DFT results

At the transition-state theory on r2SCAN+rVV10 (no better than guessing on published processes) level, the initial uptake of trihydrido(trimethylamine)aluminium with no inhibitor on pristine TiN(100) against an amorphous SiO₂ surface carrying 4.1 OH groups per nm² (at 10 Pa precursor) (remark: this method missed its lab check on sticking probabilities; first steps on ideal surfaces, not a film's selectivity; one patch of a glass that a learned potential made; the slab has a lower form; this approach missed its lab check on selectivity; uptake on TiN(100) may be too high) shows a decimal log of the ratio of uptake rates on TiN(100) and on SiO₂ at 150 °C of 0.0, a decimal log of the ratio of uptake rates on TiN(100) and on SiO₂ at 250 °C of 0.0 and a decimal log of the ratio of uptake rates on TiN(100) and on SiO₂ at 350 °C of -0.2.